formula & space group & method & E_form [eV atom⁻¹] \\
\hline
Ag₂In₂Zr₂TeSe₅ & No. 6 & r2SCAN & -0.8 \\